When Ca2PdSe in R-3m is calculated with PET-OMat-S (machine-learned potential), the arithmetic mean of the Voigt and Reuss shear moduli is 23.18 GPa, the Hill Young's modulus EH is 59.25 GPa, the elastic stiffness constant C11 is 72.62 GPa, the elastic stiffness constant C12 is 25.82 GPa, the elastic stiffness constant C13 is 32.00 GPa and the elastic stiffness constant C33 is 75.61 GPa.